Computed values

Compound	Space group	Case	Theory	Remark	Result
trigonal BaSi2	P-3m1	-	MS-B86bl	-	N(E) within ~0.4 eV of EF 0.293 states/eV per atom
BaSrPb4	No. 11	SL with (m, n) = (2, 2)	r²SCAN	-	bulk modulus K 33 GPa
CsScO2	No. 166	-	SevenNet-0 (machine-learned potential)	-	isotropic shear modulus μ (Hill approximation) 52.15 GPa; VRH-averaged elastic modulus E 133.2 GPa; C11 204.2 GPa; C12 75.26 GPa; C13 41.12 GPa; C33 181.2 GPa
lutetium oxide bromide	-	nanosheet, bilayer, one layer rotated by 180°, Br directly above O	HISS+SOC	-	valence band maximum below the vacuum level 8.23 eV
TiNbBi	No. 129	-	rev-vdW-DF2	doubtful: it includes the strain energy of another functional's geometry	ΔEf -0.02 eV/atom
CdTiAl2	No. 123	-	HSE06	-	C33 193.9 GPa; C44 63.67 GPa; frequency of the highest optical mode at Γ in the computed cell 306.2 cm⁻¹; Poisson's ratio (Hill) 0.228; longitudinal wave velocity of the polycrystalline aggregate 6.112 km/s; S-wave velocity of the polycrystalline material 3.629 km/s
Sc4As2BiSb	No. 166	SL with (m, n) = (1, 1)	PBEsol	-	ΔEf -1.12 eV/atom
NbMoIr2Co4	Pm	1 + 1 superlattice	LDA	doubtful: it includes the strain energy of another functional's geometry	ΔEf -0.29 eV/atom